With PBEsol, we obtain for VMo2WO8 (P2/m, no. 10) a density of states within about 0.4 eV of the Fermi level of 0.451 states/eV per atom.
Calculations on NbMo (Pm-3m) with PBEsol (remark: without LO-TO splitting) yield a highest zone-center phonon of 258 cm-1.
With PBEsol, we obtain for CsMnC3N3 (Fm-3m) (-1.5% uniaxial strain along [111]) a density of states within about 0.4 eV of the Fermi level of 0.232 states/eV per atom, a spin polarisation near the Fermi level of -90.27 %, a largest spin moment on one atom of 1.443 μB, an energy relative to the unstrained cell of 0.275 meV/atom and a uniaxial stress, positive in tension of -0.372 GPa.
With PBEsol+SOC, we obtain for UPtAs2 (P4/nmm) a magnetic moment of 0.20 μB/atom.
Calculations on ScPd2Ga7 (I4/mmm) with vdW-DF3-opt1 yield a density of states within about 0.2 eV of the Fermi level of 0.290 states/eV per atom.
With PET-MAD-S 1.6 (machine-learned potential), we obtain for Pt6TiAl (P4/mmm, no. 123) an elastic constant C44 of 106.5 GPa, a Poisson's ratio (Hill average) of 0.293, a longitudinal speed of sound in a polycrystal of 4.319 km/s, a transverse speed of sound in a polycrystal of 2.335 km/s and an elastic Debye temperature of 315.2 K.
With r2SCAN, we obtain for CsSbTe2 (R3m) an elastic constant C33 of 51.33 GPa, an elastic constant C44 of 16.80 GPa, a Poisson's ratio (Hill average) of 0.270, a longitudinal speed of sound in a polycrystal of 2.969 km/s, a transverse speed of sound in a polycrystal of 1.666 km/s and an elastic Debye temperature of 161.5 K.
With SOGGA, we obtain for CoTa (Pm-3m, no. 221) (remark: not the ground state) an orbital moment of the most magnetic element of 0.106 μB.
Calculations on a sheet of CdBr2 (+2% uniaxial strain in its plane, at right angles to a shortest lattice vector, other dimensions held) with HSE06 yield an ionization potential of 8.02 eV.
Calculations on Sn2Ca3BaSb4 (C2, no. 5) (at 1 GPa) with PBEsol yield a volume of 29.5 Å³/atom.
With EAM (force field), we obtain for Mo4Ti5 (P-3m1, no. 164) ((10-10) in-plane biaxial strain of -1.2%) an energy relative to the unstrained cell of 4.472 meV/atom and a mean in-plane stress, positive in tension of -3.639 GPa.
Calculations on CsRbPtH4 (I-4m2) with r2SCAN+rVV10 yield a theoretical smallest direct gap of 2.938 eV.